DFT results

orthorhombic PtCuAl3 in Imm2, #44
functional: DFT (r2SCAN)
DOS near E_F (about ±0.2 eV): 0.234 states/eV per atom

tetragonal PtPd2Au in P4/mmm, #123, +2% biaxial strain in the (001) plane
functional: hybrid DFT (HSE06)
DOS near E_F (about ±0.2 eV): 0.922 states/eV per atom
Fermi-surface average of v_F: 3.965 10⁵ m/s
average in-plane normal stress (+ tensile, − compressive): 1.969 GPa

orthorhombic Re2Ag in Fmmm, #69
functional: r2SCAN+rVV10
DOS near E_F (about ±0.2 eV): 0.587 states/eV per atom
Fermi-surface average of v_F: 6.928 10⁵ m/s

monoclinic HfSnTe4 in C2/m, #12
functional: DFT (r2SCAN)
remark: doubtful
DOS near E_F (about ±0.2 eV): 0.324 states/eV per atom